Computed values

Crystal, System, Functional, Remark, "Change in apparent activation energy relative to the clean surface, both measured from the gas phase [eV]"
reaction MoH2Cp2* → MoHCp2* + H* on Si-terminated tetragonal MoSi2(112) precovered with 3.6 N(CH3)2 per nm², simulation cell of 1.65 nm² in the surface plane, r2SCAN+rVV10//rev-vdW-DF2, the same calculation in rev-vdW-DF2 missed its lab check on clean surfaces' barriers; it binds differently on the clean surface, 1.10
SiCl4* → SiCl3* + Cl* on Si-terminated IrSi(011) (b < a < c) with 19.1 Ir nm⁻² preadsorbed, simulation cell of 1.57 nm² in the surface plane, optB88-vdW//rev-vdW-DF2, the same calculation in rev-vdW-DF2 missed its lab check on clean surfaces' barriers; it binds differently on the clean surface, -0.75
the reaction NH3* → NH2* + H* on Rh(211) precovered with 1.7 acac per nm², "1.78 nm² cell, acac: acetylacetonate", RPBE//rev-vdW-DF2, the clean surface's cell may differ in width, 0.13
the reaction Co(Me-amd)2* → Co(CH3NC(CH2)NCH3)(Me-amd)* + H* on Si-terminated CoSi2(111) precovered with 8.1 H per nm², "1.49 nm² cell, Me-amd: N,N'-dimethylacetamidinate", rev-vdW-DF2, this method missed its lab check on clean surfaces' barriers; the layer has a lower arrangement that the search missed; the clean surface was searched harder than the layer, 0.55
step NH3* → NH2* + H* on DMPD-precovered Ru(10-15) (1.2 DMPD/nm²), "1.69 nm² cell, dmpd: 2,4-dimethylpentadienyl", rev-vdW-DF2, this method missed its lab check on clean surfaces' barriers; the clean surface's cell may differ in width, 0.19
the reaction Ta(CH3)3Cl2* + H* → Ta(CH3)2Cl2* + CH4* on Al-terminated Al3Ta(110) precovered with 17.2 H per nm², 1.4 nm² cell, RPBE//rev-vdW-DF2, "the barrier may be too high, as the path starts above the reactants' lowest state; the surface itself rearranges; the layer rearranges into a higher form than its reference, and a lower one may exist; the search may have missed a lower arrangement of the layer; may include a further rebuilding of the surface; the clean surface was searched harder than the layer; it binds differently on the clean surface", 1.67
Ir(CH2CHCH2)3* → Ir(CH2CHCH2)2(CH2CCH2)* + H* on Ir(111) precovered with 5.6 NH/nm², simulation cell of 1.61 nm² in the surface plane, RPBE//rev-vdW-DF2, the layer has a lower arrangement that the search missed; the search may have missed a lower arrangement of the layer; it binds differently on the clean surface, 1.22
the reaction WOF4* → WF4* + O* on Si-terminated tetragonal WSi2(112) precovered with 18.5 W per nm², 1.24 nm² cell, r2SCAN+rVV10//rev-vdW-DF2, "the same calculation in rev-vdW-DF2 missed its lab check on clean surfaces' barriers; the barrier may be too high, as the path starts above the reactants' lowest state; the surface itself rearranges; the layer is metastable; it binds differently on the clean surface; the clean surface's value is doubtful; further bonds break past the saddle", -5.98
CH3OH* → CH2OH* + H* on Mo(110) precovered with 2.9 (CH3)3CN/nm², simulation cell of 1.75 nm² in the surface plane, RPBE//rev-vdW-DF2, the clean surface's cell may differ in width, 0.82
reaction Ti(N(CH3)2)4* → Ti(CH3NCH2)(N(CH3)2)3* + H* on Si-terminated C54-TiSi2(111) precovered with 3.9 N(CH3)2 per nm², simulation cell of 1.82 nm² in the surface plane, r2SCAN+rVV10//rev-vdW-DF2, the same calculation in rev-vdW-DF2 missed its lab check on clean surfaces' barriers; the search may have missed a lower arrangement of the layer; it binds differently on the clean surface, 1.74
reaction Ni(CH2CHCH2)(Cp)* → Ni(CH2CHCH2)* + (Cp)* on Ni-terminated δ-Ni2Si(100) (axes b < a < c) precovered with 1.9 CH2CHCH2 per nm², simulation cell of 1.05 nm² in the surface plane, r2SCAN+rVV10//rev-vdW-DF2, "the same calculation in rev-vdW-DF2 missed its lab check on clean surfaces' barriers; the layer rearranges into a higher form than its reference, and a lower one may exist; it binds differently on the clean surface", 1.25
reaction Ni(iPr-dad)2* → Ni(iPr-dad)* + iPr-dad* on Ni/Si-terminated NiSi(111) precovered with 1.3 N(CH3)2 per nm², "1.54 nm² cell, iPr-dad: 1,4-diisopropyl-1,4-diazabutadiene", optB88-vdW//rev-vdW-DF2, "the same calculation in rev-vdW-DF2 missed its lab check on clean surfaces' barriers; the barrier may be too high, as the path starts above the reactants' lowest state; the clean surface's value is doubtful; DFT didn't follow the whole path", 0.51
the reaction NiCp(NO)* → Ni(Cp)* + NO* on Al/Ni-terminated NiAl(110) precovered with 22.4 Ni per nm², 0.94 nm² cell, RPBE//rev-vdW-DF2, "the surface itself rearranges; the layer rearranges into a higher form than its reference, and a lower one may exist; it binds differently on the clean surface", -1.85
reaction SiH3CH3* → CH3* + SiH3* on Si-terminated PtSi(011) (axes b < a < c) precovered with 6.3 Cl per nm², simulation cell of 1.58 nm² in the surface plane, optB88-vdW//rev-vdW-DF2, "the same calculation in rev-vdW-DF2 missed its lab check on clean surfaces' barriers; only an estimate, as no saddle converged; it binds differently on the clean surface", 0.95
reaction Ti(N(CH3)2)2Cl2* → Ti(N(CH3)2)Cl2* + N(CH3)2* on Al-terminated γ-TiAl(110) precovered with 3.7 N(CH3)2 per nm², simulation cell of 1.37 nm² in the surface plane, RPBE//rev-vdW-DF2, "the layer rearranges into a higher form than its reference, and a lower one may exist; it binds differently on the clean surface", 5.55
"SiH2I2* dissociation to SiH2I* + I* on the Ru/Si termination of CsCl-type RuSi(110), Si-precovered at 14.4 nm⁻²", simulation cell of 0.97 nm² in the surface plane, optB88-vdW//rev-vdW-DF2, the same calculation in rev-vdW-DF2 missed its lab check on clean surfaces' barriers; it binds differently on the clean surface; the clean surface's value is doubtful, 1.58
"dissociation of adsorbed SiHCl3 into adsorbed SiHCl2 and Cl on the Br-covered, Si-terminated NbSi2(10-12) surface (6.5 Br nm⁻²)", simulation cell of 1.53 nm² in the surface plane, rev-vdW-DF2, "this method missed its lab check on clean surfaces' barriers; the surface itself rearranges; the layer rearranges into a higher form than its reference, and a lower one may exist; the clean surface's value is doubtful; it binds differently on the clean surface", 2.80
reaction H2* + O* → OH* + H* on Si-terminated Mo3Si(110) precovered with 14.8 O per nm², simulation cell of 1.35 nm² in the surface plane, optB88-vdW//rev-vdW-DF2, the same calculation in rev-vdW-DF2 missed its lab check on clean surfaces' barriers; the layer has a lower arrangement that the search missed; the surface itself rearranges, -0.59
reaction H2* + I* → HI* + H* on Al-terminated Al3Ti(110) precovered with 6.4 I per nm², simulation cell of 1.4 nm² in the surface plane, r2SCAN+rVV10//rev-vdW-DF2, the same calculation in rev-vdW-DF2 missed its lab check on clean surfaces' barriers; the layer has a lower arrangement that the search missed; the surface itself rearranges; the clean surface was searched harder than the layer; a reactant or product has no intact minimum, 0.54
the reaction Al(CH3)2Cl* → Al(CH3)2* + Cl* on Al-terminated θ-CuAl2(001) precovered with 3.8 (Cp) per nm², 1.83 nm² cell, r2SCAN+rVV10//rev-vdW-DF2, "the same calculation in rev-vdW-DF2 missed its lab check on clean surfaces' barriers; the barrier may be far too high, as the path may not begin at the reactant's lowest pose; the surface itself rearranges; the layer rearranges into a higher form than its reference, and a lower one may exist; the search may have missed a lower arrangement of the layer; only an estimate, as no saddle converged; it binds differently on the clean surface; the clean surface's cell may differ in width", 1.34
reaction Si3H8* → SiH3SiHSiH3* + H* on Si-terminated MnP-type RhSi(011) (axes b < a < c) precovered with 12.6 Si per nm², simulation cell of 1.58 nm² in the surface plane, r2SCAN+rVV10//rev-vdW-DF2, the same calculation in rev-vdW-DF2 missed its lab check on clean surfaces' barriers; the search may have missed a lower arrangement of the layer; the clean surface was searched harder than the layer; it binds differently on the clean surface, -0.02
reaction Al(CH3)2Cl* → Al(CH3)Cl* + CH3* on Al/Sc-terminated Al3Sc(111) precovered with 2.5 Me-amd per nm², "2.03 nm² cell, Me-amd: N,N'-dimethylacetamidinate", rev-vdW-DF2, "this method missed its lab check on clean surfaces' barriers; the layer rearranges into a higher form than its reference, and a lower one may exist; it binds differently on the clean surface; the clean surface's cell may differ in width", 0.50